Task: estimate the r2SCAN result for RbCuMnS2 (I-4m2).
Answer: E<sub>form</sub> -1.04 eV per atom

Q: What does r2SCAN+U give for CaMg<sub>14</sub>NiO<sub>16</sub> (Pmmm)?
A: The E<sub>form</sub> is -2.92 eV per atom.

Task: estimate the r2SCANh result for hexagonal Li<sub>2</sub>O<sub>2</sub> (P6<sub>3</sub>/mmc).
Answer: E<sub>form</sub> -1.52 eV per atom
As measured, Li2O2 (P63/mmc) has a formation enthalpy of -151.7 kcal/mol, or -1.645 eV/atom (298 K).

Q: What does r2SCAN give for ThB6 (Pm-3m)?
A: The E<sub>form</sub> is -0.53 eV per atom.
Experiment gives it a formation enthalpy of -66 kcal/mol (cubic, D2_1 type, 298 K).